Computed values

[r2SCAN meta-GGA] C1 Ga1 Yb3 [Pm3̄m]: density of states at the Fermi energy = 2.21 per eV per atom
[r2SCAN meta-GGA] Al24 Er4 Pt9 [P1̄]: density of states at the Fermi energy = 0.19 per eV per atom
[r2SCAN meta-GGA] gold (Au) [I4/mmm]: density of states at the Fermi energy = 0.27 per eV per atom
[r2SCAN meta-GGA] Ir5 Pt1 Rh4 [C2/m]: density of states at the Fermi energy = 1.05 per eV per atom
[r2SCAN meta-GGA] Fe2 La2 Mn1 [C2/m]: density of states at the Fermi energy = 0.80 per eV per atom
[r2SCAN meta-GGA] AcCdSi [Imma]: density of states at the Fermi energy = 0.51 per eV per atom
[r2SCAN meta-GGA] Ag3 Pt1 [Pm3̄m]: density of states at the Fermi energy = 0.30 per eV per atom
[r²SCAN+U] copper manganite (CuMn₂O₄) [Imma]: density of states at the Fermi energy = 0.012 per eV per atom
[r2SCAN meta-GGA] Pd1 Pt1 Sb1 [P4/nmm]: density of states at the Fermi energy = 0.69 per eV per atom
[r2SCAN meta-GGA] Fe2 Hf1 Si1 [Cmcm]: density of states at the Fermi energy = 0.48 per eV per atom
[r2SCAN meta-GGA] Ca1 Ga2 N2 Sr1 [P4mm]: density of states at the Fermi energy = 0.16 per eV per atom
[r2SCAN meta-GGA] Zr4Os2N [Fd-3m]: density of states at the Fermi energy = 0.33 per eV per atom
[r2SCAN meta-GGA] Fe6 La1 Sn6 [P6/mmm]: density of states at the Fermi energy = 0.51 per eV per atom
[r2SCAN meta-GGA] Cr1 V4 [R3̄m]: density of states at the Fermi energy = 1.13 per eV per atom
[r2SCAN meta-GGA] Hf6AuSn [Pm-3]: density of states at the Fermi energy = 0.51 per eV per atom
[r²SCAN+rVV10] Nb3 S4 [P3̄m1]: density of states at the Fermi energy = 0.30 per eV per atom